Calculated properties

Compound; Space group; Case; Theory; Remark; Result
Sn4Ge3Si5; Pm; -; r2SCAN; -; "unit cell dimension a 7.220 Å; unit-cell edge length b 4.135 Å; lattice constant c 10.20 Å"
titanium tungsten cobalt germanide (Ti2WCo3Ge3); Amm2; (010) face, 20.9 Å slab; HSE06; doubtful; workfunction 3.9 eV
strontium gallium aluminum sulfide (SrGaAlS4); P4/nbm; (101) face, 9.2 Å slab; HSE06; -; calculated band gap 3.6 eV
CsRbPdS2; Imm2; (010) surface, 11.0 Å film; r2SCAN; -; electron affinity 3.4 eV
Sn4PtS8Se2; P3m1; -; rVV10; -; E_f -0.5 eV atom⁻¹
niobium nitride (Nb3N); Pnma; (100) face, 5.5 Å slab; PBEsol; -; γ_surf 2.5 J m-2
Nb-V-Mn compound NbV4Mn5; P4/mmm; (110) face, 4.1 Å slab; r2SCAN; doubtful; γ_surf 2.2 J m-2
molybdenum manganese fluoride (MoMnF5); C2/c; neutral V_Mn defect, 28-site supercell; PBEsol; -; "avg. 1NN radial relaxation around the defect (+ outward, − inward) 0.181 Å; maximum host-atom displacement 0.389 Å"
(110) SrHN surface; Pnma; 10.4 Å slab; r2SCAN; -; calculated smallest valence-to-conduction band gap at the same k-point 1.762 eV
Ga5As4Sb; I-4; (100) surface, 9.1 Å film; PBEsol; -; electron affinity 3.9 eV
Zn2GeSiP4; I-4; Sn_Si defect, 1 out of 4; HSE06; -; "calculated widest DOS gap near the Fermi level E_F 1.927 eV; calculated occupied-unoccupied gap 1.927 eV"
hafnium titanium germanide (HfTiGe); P4/nmm; Zr_Hf defect, 1 out of 8; HSE06; -; density of states within about 0.4 eV of the Fermi energy 0.583 states/eV per atom
Hf-In-Al compound Hf9In2Al; P4/mmm; -; PBEsol; -; density of states within about 0.4 eV of the Fermi energy 0.801 states/eV per atom
Zr-Ta-Au compound ZrTaAu8; Cmmm; -; r2SCAN; -; mean atomic volume 18 Å^3/atom
Co-Cu-Al compound CoCu2Al4; C2/m; (001) face, 8.0 Å slab; LDA; doubtful: it includes the strain energy of another functional's geometry; γ_surf 1.2 J m-2
zinc metagermanate (ZnGeO3); Pnma; In_Ge defect, 1 out of 8; LDA; doubtful: it includes the strain energy of another functional's geometry; substitutional energy 2.7 eV